Relaxed structures from a DFT study of these cases:
- the step along [011] on the (100) surface of Co (Fm-3m); unreconstructed, one layer high, from the vicinal (3 -1 1) surface with terraces 3.7 Å wide
- the (3 -1 1) surface of Co (Fm-3m); unreconstructed, vicinal to (100)

They can include metastable forms, forms that only their symmetry keeps from distorting, and reference structures, such as a clean host or a free molecule. Many lattices were held, and may come from another functional.

A slab (16 Co atoms, net moment 26.4 μB), relaxed in PBEsol:
16
Lattice="2.4482 0 0 1.2241 4.0599 0 0 0 27.7" pbc="T T F"
Co 1.224 3.703 6.131
Co 2.448 1.843 7.014
Co 1.224 0.002 8.113
Co 1.224 2.208 9.125
Co 2.448 0.37 10.204
Co 2.448 2.585 11.225
Co 1.224 0.742 12.285
Co 1.224 2.954 13.32
Co 2.448 1.106 14.38
Co 2.448 3.318 15.415
Co 1.224 1.475 16.475
Co 1.224 3.69 17.496
Co 2.448 1.852 18.575
Co 2.448 4.057 19.587
Co 1.224 2.217 20.686
Co 2.448 0.357 21.569

A slab (11 Co atoms, net moment 18.2 μB), relaxed in PBEsol:
11
Lattice="2.4482 0 0 1.2241 4.0599 0 0 0 22.4" pbc="T T F"
Co 1.224 1.105 6.102
Co 1.224 3.307 6.987
Co 2.448 1.464 8.082
Co 2.448 3.67 9.098
Co 1.224 1.834 10.169
Co 0 0 11.2
Co 2.448 2.226 12.231
Co 1.224 0.39 13.302
Co 1.224 2.595 14.318
Co 2.448 0.753 15.413
Co 2.448 2.955 16.298
